We ran GGA-PBEsol on the band of the bend of OH bonded to Si (mixed with the motion of the slab's own bonds; the higher in wavenumber of 2 such; 3 modes per cell) at the reacting site before the step Mo(CO)6 → Mo(CO)5* + CO on alpha-cristobalite SiO<sub>2</sub> (101) surface carrying 4.9 × 10¹⁴ single silanols/cm² (cell covering 1.6 square nanometres) (remark: such values missed their lab check in r2SCAN+rVV10) and found that its intensity-weighted mean harmonic frequency is 975 1/cm. When the band of the rock of CH3 bonded to C (mixed with the C-C stretch of CH3 bonded to C; N-C stretch of CH2 bonded to C and N; the 2nd highest in wavenumber of 3 such; 3 modes per cell) at the reacting site after the step N-H* + Hf(NEtMe)4 → N-Hf(NEtMe)3* + HNEtMe on AlN(10-10) with 1 ML NH<sub>2</sub> atop surface Al and 1 ML H atop surface N (one per site) (cell covering 0.9 square nanometres) is calculated with rev-vdW-DF2 (remark: the product may have lower forms), the intensity-weighted mean harmonic frequency is 863 1/cm. We ran GGA-PBEsol on the band of the symmetric N-H stretch of weakly hydrogen-bonded NH2 bonded to Si (7 modes per cell) at the reacting site before the step N-H* + MoF6 → N-MoF5* + HF on β-Si3N4(0001) with 6.0 NH2 and 6.0 NH per nm² (1.5 nm² cell) (remark: such values missed their lab check in r2SCAN+rVV10) and found that its intensity-weighted mean harmonic frequency is 3367 1/cm. We ran GGA-PBEsol on the band of the rock of CH3 bonded to Si (the 2nd highest in wavenumber of 3 such; 2 modes per cell) at the reacting site after the step O-H* + SiMe3(NMe2) → O-SiMe3* + HNMe2 on hydroxylated MgO(111), with 13.1 bridging OH per nm² (0.9 nm² cell) (remark: such values missed their lab check in r2SCAN+rVV10; the product may have lower forms) and found that its intensity-weighted mean harmonic frequency is 731 1/cm. When the band of the umbrella of CH3 bonded to Si (3 modes per cell) at the reacting site after the step O-H* + SiMe3(NMe2) → O-SiMe3* + HNMe2 on hydroxylated (0001) surface of wurtzite ZnO with 5.6 bridging OH groups per nm² (cell covering 1.1 square nanometres) is calculated with r2SCAN+rVV10 (remark: such values missed their lab check in r2SCAN+rVV10; the slab has an unscreened polarization field; the product may have lower forms), the intensity-weighted mean harmonic frequency is 1249 1/cm and the harmonic wavenumber after deuteration (H → D) is 994 1/cm. We ran GGA-PBEsol on the band of the skeletal bend at Hf bonded to seven O (mixed with the symmetric Hf-O stretch of OH bonded to two Hf; skeletal bend at Hf bonded to two Cl and four O; 2 modes per cell) at the reacting site after the step O-HfCl3* + H2O → O-HfCl2(OH)* + HCl (earlier: HfCl4 binds at O-H and loses Cl as HCl) on hydroxylated monoclinic HfO2(-111), with 2.3 terminal OH and 2.3 bridging OH per nm² (1.3 nm² cell) (remark: such values missed their lab check in r2SCAN+rVV10; the product may have lower forms; less sure, as it couples to atoms that were held) and found that its intensity-weighted mean harmonic frequency is 499 1/cm. When the band of the rock of CH3 bonded to N (the 3rd highest in wavenumber of 3 such; 2 modes per cell) at the reacting site after the step SiMe3(NMe2) → SiMe3* + NMe2* on adsorbate-free (0001) surface of the α polymorph of Al<sub>2</sub>O<sub>3</sub> (cell covering 1.4 square nanometres) is calculated with rev-vdW-DF2 (remark: such values missed their lab check in r2SCAN+rVV10; the product may have lower forms), the intensity-weighted mean harmonic frequency is 1063 1/cm. We ran rev-vdW-DF2 on the band of the Si-H stretch of SiH bonded to Ge and two Si (one mode per cell) at the reacting site before the step Si2H6(g) → Si2H5* + H* (at two bonded surface atoms (bare Ge and bare Ge)) on otherwise H-covered Si(110) (1.3 nm² cell) and found that its ω<sub>harm</sub> is 2049 1/cm. We ran RPBE at r2SCAN's lattice on the (V<sub>Si</sub>–H<sub>i</sub>) defect complex in 4H-silicon carbide (4H polytype, charge -2, C1 but nearly Cs symmetry, local vibrational mode: the 3rd highest of 3, a bend or wag of H across its bond to C) (remark: may lie within the host's longitudinal optical band) and found that its harmonic vibrational wavenumber is 977 1/cm. We ran GGA-PBEsol on the band of the rock of SiH3 bonded to Si (mixed with the motion of the slab's own bonds; 2 modes per cell) at the reacting site after the step SiH4(g) → SiH3* + H* (at the two atoms of one dimer (bare Si and bare Si)) on clean Si0.75Ge0.25(001)-2×1 (2.4 nm² cell) (remark: the product may have lower forms) and found that its intensity-weighted mean harmonic frequency is 489 1/cm. When the band of the Al-Cl stretch of Cl bonded to Al (one mode per cell) at the reacting site after the step HfCl4 → HfCl3* + Cl* on bare Al(111) (1.1 nm² cell) is calculated with rev-vdW-DF2 (remark: such values missed their lab check in r2SCAN+rVV10; the product may have lower forms), the ω<sub>harm</sub> is 425 1/cm. When F<sub>i</sub> in InGaZnO<sub>4</sub> (IGZO) [P2/m] (Ga and Zn ordered in rows, charge -1, Cs symmetry, local vibrational mode: the highest of 3, mostly of atoms other than the defect's F) is calculated with r²SCAN (remark: its lab check passed, but had no case like this), the harmonic vibrational wavenumber is 752 1/cm. We ran PBEsol at r2SCAN's lattice on Ca on Zr's site next to interstitial H in monoclinic ZrO2 [P21/c] (charge -1, C1 symmetry, local vibrational mode: the 2nd highest of 2, a bend or wag of H across its bond to O) and found that its harmonic vibrational wavenumber is 1220 1/cm. We ran PBEsol at r2SCAN's lattice on interstitial H next to interstitial H in rutile TiO2 [P42/mnm] (charge +2, C1 symmetry, local vibrational mode: the highest of 4, mainly a stretch of O-H) (remark: the perfect host has unstable modes in r2SCAN) and found that its harmonic vibrational wavenumber is 3307 1/cm. When gaseous RuO3⁻ (doublet, anion of: ruthenium trioxide) is calculated with ωB97X-D3(BJ), the harmonic vibrational wavenumber (mode 1 of 6, in increasing order) is 99 1/cm, the harmonic vibrational wavenumber (mode 2 of 6, in increasing order) is 190 1/cm, the harmonic vibrational wavenumber (mode 3 of 6, in increasing order) is 317 1/cm, the harmonic vibrational wavenumber (mode 4 of 6, in increasing order) is 746 1/cm, the harmonic vibrational wavenumber (mode 5 of 6, in increasing order) is 937 1/cm and the harmonic vibrational wavenumber (mode 6 of 6, in increasing order) is 973 1/cm. We ran r2SCAN+rVV10 on the band of the Ge-O stretch of O bonded to Ge and Hf (mixed with the Hf-O stretch of O bonded to Ge and Hf; the higher in wavenumber of 2 such; one mode per cell) at the reacting site after the step O-H* + Hf(NMe2)4 → O-Hf(NMe2)3* + HNMe2 on (OH + H)/Ge(100)-(2×1) with one pair on every dimer and all pairs oriented alike along the row (cell covering 1.3 square nanometres) (remark: the product may have lower forms) and found that its ω<sub>harm</sub> is 869 1/cm and its harmonic wavenumber after deuteration (H → D) is 880 1/cm. We ran RPBE at r2SCAN's lattice on the (Hf<sub>Y</sub>–N<sub>O</sub>) defect complex in cubic yttrium oxide (charge +1, C1 symmetry, local vibrational mode: the only one, mainly a stretch of Hf-N) (remark: its lab check passed, but had no case like this; may lie within the host's longitudinal optical band) and found that its harmonic vibrational wavenumber is 635 1/cm. We ran ωB97X-D3(BJ) on gaseous MoClBr2⁺ (triplet, cation of: dibromochloromolybdenum) and found that its harmonic vibrational wavenumber (mode 1 of 6, in increasing order) is 16 1/cm, its harmonic vibrational wavenumber (mode 2 of 6, in increasing order) is 37 1/cm, its harmonic vibrational wavenumber (mode 3 of 6, in increasing order) is 88 1/cm, its harmonic vibrational wavenumber (mode 4 of 6, in increasing order) is 317 1/cm, its harmonic vibrational wavenumber (mode 5 of 6, in increasing order) is 372 1/cm and its harmonic vibrational wavenumber (mode 6 of 6, in increasing order) is 499 1/cm. When gaseous AsFCl2⁻ (doublet, anion of: dichlorofluoroarsine) is calculated with ωB97X-D3(BJ), the harmonic vibrational wavenumber (mode 1 of 6, in increasing order) is 46 1/cm, the harmonic vibrational wavenumber (mode 2 of 6, in increasing order) is 109 1/cm, the harmonic vibrational wavenumber (mode 3 of 6, in increasing order) is 199 1/cm, the harmonic vibrational wavenumber (mode 4 of 6, in increasing order) is 246 1/cm, the harmonic vibrational wavenumber (mode 5 of 6, in increasing order) is 253 1/cm and the harmonic vibrational wavenumber (mode 6 of 6, in increasing order) is 657 1/cm. We ran RPBE on the (N<sub>S</sub>–Nb<sub>Mo</sub>) defect complex in molybdenite (molybdenum disulfide) [P6<sub>3</sub>/mmc] (2H polytype, at the measured lattice, charge 0, Cs symmetry, local vibrational mode: the 2nd highest of 4) and found that its harmonic vibrational wavenumber is 569 1/cm. We ran PBEsol at r2SCAN's lattice on C<sub>O</sub> in bixbyite indium oxide (charge +2, C1 symmetry, local vibrational mode: the 2nd highest of 3, mainly a stretch of O-C) (remark: its lab check passed, but had no case like this) and found that its harmonic vibrational wavenumber is 1276 1/cm. When the band of the P-P stretch of PH2 bonded to P (mixed with the motion of the slab's own bonds; one mode per cell) at the reacting site after the step PH3(g) + H* → PH2* + H2(g) (at a surface P atom; with one H on each dimer) on H-covered In0.5Ga0.5P(001)-2×2 (cell covering 1.3 square nanometres) is calculated with r2SCAN+rVV10 (remark: the product may have lower forms), the ω<sub>harm</sub> is 468 1/cm and the harmonic wavenumber after deuteration (H → D) is 467 1/cm. When interstitial C in zinc-blende SiGe [F-43m] (an ordered alloy, charge 0, C2v symmetry, local vibrational mode: the highest of 3) is calculated with HSE06 at r2SCAN's lattice, the harmonic vibrational frequency (64-site supercell, single k-point) is 1005 1/cm. We ran HSE06 at r2SCAN's lattice on B on Si's site in Si2N2O [Cmc21] (charge -1, C1 symmetry, local vibrational mode: the 3rd highest of 3, in a phonon gap) (remark: its lab check passed, but had no case like this; may lie within the host's longitudinal optical band) and found that its harmonic vibrational wavenumber is 799 1/cm. We ran ωB97X-D3(BJ) on gaseous LuOCl⁻ (doublet, anion of: chlorooxolutetium) and found that its harmonic vibrational wavenumber (mode 1 of 3, in increasing order) is 131 1/cm, its harmonic vibrational wavenumber (mode 2 of 3, in increasing order) is 270 1/cm and its harmonic vibrational wavenumber (mode 3 of 3, in increasing order) is 792 1/cm.